Calculated properties

Task: estimate the transition-state theory on ωB97M-V//PBE0-D3(BJ) result for the gas-phase reaction CdMe2 + HF → CdMeF + CH4 (remark: not checked against measurements; the barrier from the reactants' complex may be much higher).
Answer: decadic logarithm of the rate per molecule (s⁻¹) at T = 200 °C with 100 Pa of the co-reactant 0.3, decadic logarithm of the rate per molecule (s⁻¹) at T = 300 °C with 100 Pa of the co-reactant 1.0 and decadic logarithm of the rate per molecule (s⁻¹) at T = 400 °C with 100 Pa of the co-reactant 1.5